Calculated properties

hexagonal cadmium sulfide, biaxially strained by +3% in the (0001) plane / LDA / energy relative to the unstrained cell 12.72 meV/atom / mean in-plane stress, positive in tension 2.905 GPa
TiMoInC (P63mc) / r2SCAN / resistivity at 300 K 29.3 μΩ cm